Calculated properties

r²SCAN+D3(BJ) run on Ga8TeSe3S4 in Pm, neutral Se vacancy (site 1 of 3), 32-atom cell finished: average nearest-neighbor outward relaxation at the defect site = -0.106 Å, largest host-atom relaxation distance = 0.391 Å
HSE06 hybrid DFT run on Ir₄YMg in F4̄3m finished: density of states within about 0.4 eV of the Fermi energy = 0.613 states/eV per atom
r²SCAN+rVV10 run on HPb₂PF₁₀ in P1̄, Sb_Pb defect, 1/4 substitution finished: net μ_spin per cell = 1 Bohr magnetons
r²SCAN+D4 run on Bi₃Sb₅O₄S₈ in Imm2 (remark: doubtful: it includes the strain energy of another functional's geometry) finished: energy relative to the composition-weighted average of Bi₂OS₂ and Sb₂OS₂ in their P4/nmm forms = -15.05 meV atom⁻¹
HSE06 hybrid DFT run on Bi₂Se₂Te, S_Se defect (3-fold site) in a sheet, 12.5% S doping finished: computed largest Eg near the Fermi energy = 1.413 eV, computed energy gap between occupied and unoccupied states = 1.413 eV
vdW-DF-cx run on MoTi₄ (100) surface in P2₁/m, thickness t = 8.9 Å finished: density of states within about 0.2 eV of the Fermi energy = 1.552 states/eV per atom
vdW-DF2 run on RuLaMgBaO₆ in I4̄, Rb_Ba defect, 1/4 substitution (remark: not the ground state; doubtful: it includes the strain energy of another functional's geometry) finished: substitutional energy = 4.0 eV
HSE12 run on Pd2AgSn in Fm-3m, (110) surface, 4.5 Å film finished: computed Eg = 0.0 eV
DFT (PBEsol) run on SnLiBr₃ in R3c, Ge_Sn defect, 1/8 substitution finished: computed largest Eg near the Fermi energy = 2.617 eV, computed energy gap between occupied and unoccupied states = 2.617 eV
r²SCAN+D3(BJ) run on orthorhombic SiS₂, Ga_Si defect, 1/12 substitution finished: lattice parameter a = 5.354 Å, b-axis length = 9.780 Å, unit cell dimension c = 5.551 Å, mean distance between the dopant and its 4 nearest neighbours = 2.273 Å, relative change in mean atomic volume = -0.188 %
HSE06 hybrid DFT run on AlInScY in P4mm, Ga_In defect, 1/8 substitution finished: substitutional energy = -0.1 eV
PBE0 run on Cs2UO4 in Cmmm, neutral U vacancy, 28-atom cell finished: computed energy gap between occupied and unoccupied states = 1.431 eV, net μ_spin per cell = 6 Bohr magnetons, largest atomic spin magnetic moment = 0.936 Bohr magnetons